Relaxed structures from a DFT study of the aqueous half-reaction [Ru(NH3)4(H2O)2]⁴⁺ + e⁻ ⇌ [Ru(NH3)4(H2O)2]³⁺

They can include metastable forms and fragments. Learned potentials proposed many of the starting structures.

A dissolved species (16 H, 4 N, 2 O and 1 Ru atoms, charge +4, triplet), relaxed in B3LYP-D4 in a continuum of water:
23
pbc="F F F"
Ru -0.085 0.061 0.12
N -0.453 -1.346 -1.343
H -1.171 -2.014 -1.027
H -0.816 -0.922 -2.208
H 0.381 -1.888 -1.604
N -0.66 1.583 -1.197
H -1.686 1.663 -1.211
H -0.282 2.487 -0.884
H -0.347 1.438 -2.167
N 0.596 -1.545 1.273
H -0.19 -2.157 1.534
H 1.299 -2.13 0.801
H 1.018 -1.193 2.143
N 1.825 0.37 -0.599
H 2.15 1.318 -0.361
H 1.898 0.264 -1.619
H 2.505 -0.28 -0.18
O -1.968 -0.132 0.797
O 0.27 1.349 1.622
H 1.15 1.593 1.97
H -2.734 -0.446 0.278
H -2.268 0.239 1.649
H -0.431 1.688 2.213

A dissolved species (16 H, 4 N, 2 O and 1 Ru atoms, charge +4, triplet), relaxed in B3LYP-D4 in a continuum of water:
23
pbc="F F F"
Ru -0.022 0.14 -0.065
N -1.082 -0.961 1.32
H -1.596 -0.336 1.958
H -0.488 -1.572 1.897
H -1.79 -1.563 0.877
N 0.988 0.957 1.573
H 0.351 1.543 2.131
H 1.754 1.56 1.244
H 1.394 0.257 2.208
N -0.996 -0.838 -1.638
H -1.898 -0.38 -1.827
H -1.187 -1.834 -1.457
H -0.434 -0.785 -2.498
N 1.386 -1.36 -0.197
H 0.986 -2.302 -0.089
H 1.863 -1.327 -1.109
H 2.123 -1.264 0.516
O 1.04 1.28 -1.332
O -1.423 1.582 -0.03
H 1.994 1.194 -1.521
H 0.677 2.071 -1.777
H -1.282 2.474 -0.403
H -2.36 1.464 0.219

A dissolved species (16 H, 4 N, 2 O and 1 Ru atoms, charge +4, triplet), relaxed in B3LYP-D4 in a continuum of water:
23
pbc="F F F"
Ru 0.042 0.12 -0.091
N 1.971 -0.016 0.708
H 2.142 0.747 1.379
H 2.162 -0.901 1.196
H 2.663 0.077 -0.048
N -0.616 -0.102 1.853
H -1.641 -0.163 1.916
H -0.24 -0.944 2.31
H -0.339 0.71 2.424
N -1.938 0.127 -0.766
H -2.346 1.063 -0.637
H -2.547 -0.546 -0.281
H -1.976 -0.094 -1.771
N -0.024 -1.922 -0.37
H 0.88 -2.371 -0.166
H -0.234 -2.141 -1.355
H -0.733 -2.393 0.208
O 0.772 0.365 -1.945
O 0.027 2.119 0.102
H 0.473 2.724 -0.522
H -0.502 2.628 0.747
H 0.784 1.227 -2.406
H 1.22 -0.314 -2.486

A dissolved species (18 H, 4 N, 3 O and 1 Ru atoms, charge +4, singlet), relaxed in B3LYP-D4 in a continuum of water:
26
pbc="F F F"
Ru -0.035 0.022 0.135
N 1.931 -0.409 -0.487
H 2.575 0.266 -0.058
H 2.227 -1.331 -0.146
H 2.065 -0.384 -1.506
N 0.755 1.807 -0.659
H 1.143 1.724 -1.607
H 0.024 2.527 -0.702
H 1.492 2.179 -0.047
N -1.368 0.362 -1.441
H -1.759 1.311 -1.411
H -0.933 0.249 -2.366
H -2.171 -0.278 -1.4
N -0.056 -1.831 -0.865
H 0.449 -2.543 -0.323
H -1.025 -2.162 -0.937
H 0.331 -1.812 -1.816
O 1.172 -0.185 1.937
O -1.006 1.488 1.257
O -1.324 -1.271 1.252
H 1.155 -1.084 2.314
H 0.923 0.413 2.665
H -1.699 2.058 0.875
H -1.275 1.262 2.167
H -2.256 -1.292 0.961
H -1.337 -1.085 2.209

A dissolved species (18 H, 4 N, 3 O and 1 Ru atoms, charge +4, singlet), relaxed in B3LYP-D4 in a continuum of water:
26
pbc="F F F"
Ru -0.025 0.106 -0.125
N 1.859 -0.637 0.458
H 2.336 0.019 1.088
H 2.458 -0.711 -0.372
H 1.824 -1.556 0.917
N 0.364 -1.569 -1.342
H 1.141 -1.38 -1.988
H 0.583 -2.429 -0.825
H -0.452 -1.782 -1.928
N -1.655 -1.109 0.376
H -2.343 -0.594 0.94
H -2.155 -1.43 -0.461
H -1.39 -1.948 0.906
N 0.041 0.084 1.976
H 0.725 0.763 2.332
H -0.871 0.368 2.354
H 0.259 -0.834 2.382
O -1.006 0.651 -1.878
O 1.471 1.494 -0.885
O -0.947 1.969 0.416
H -1.759 0.151 -2.246
H -1.234 1.599 -1.916
H 1.176 1.981 -1.677
H 1.73 2.178 -0.24
H -1.762 1.956 0.952
H -0.368 2.66 0.787

A dissolved species with 12 outer waters (40 H, 4 N, 14 O and 1 Ru atoms, charge +4, triplet), relaxed in B3LYP-D4 in a continuum of water:
59
pbc="F F F"
Ru -0.446 -0.205 0.16
N 1.457 -0.322 1.034
H 1.693 0.49 1.625
H 1.525 -1.158 1.632
H 2.193 -0.406 0.31
N -1.124 -0.54 2.073
H -2.123 -0.817 2.094
H -0.575 -1.289 2.535
H -1.009 0.325 2.64
N -2.434 -0.212 -0.538
H -2.782 0.724 -0.76
H -3.083 -0.626 0.151
H -2.489 -0.793 -1.39
N -0.374 -2.263 -0.154
H 0.559 -2.564 -0.488
H -1.06 -2.547 -0.87
H -0.58 -2.797 0.697
O 0.247 0.099 -1.673
O -0.511 1.778 0.432
H 0.342 2.321 0.459
H -1.251 2.339 -0.005
H 1.017 0.794 -1.77
H 0.373 -0.656 -2.382
O 1.736 3.088 0.502
H 2.01 2.801 1.414
H 1.667 4.055 0.519
O 3.564 -0.567 -1.016
H 3.284 0.279 -1.427
H 4.494 -0.458 -0.769
O 0.828 -2.5 2.964
H 0.707 -3.435 2.737
H 1.148 -2.503 3.879
O 2.031 1.945 2.886
H 2.676 2.079 3.595
H 1.138 1.963 3.305
O 0.552 -1.779 -3.324
H 1.217 -2.321 -2.818
H 0.969 -1.524 -4.162
O -2.339 3.073 -0.792
H -2.245 4.038 -0.777
H -2.145 2.788 -1.723
O -2.086 -2.301 -2.565
H -1.25 -2.223 -3.07
H -2.635 -2.936 -3.048
O 2.168 -2.862 -1.51
H 2.784 -2.108 -1.344
H 2.718 -3.656 -1.583
O -0.604 1.82 3.684
H -0.826 1.728 4.625
H -1.096 2.603 3.388
O 2.189 1.709 -1.796
H 2.251 2.285 -2.573
H 2.125 2.298 -1.002
O -3.886 -1.344 1.74
H -4.095 -2.289 1.817
H -4.619 -0.884 2.179
O -1.705 1.855 -3.128
H -1.019 1.257 -2.778
H -1.269 2.35 -3.839
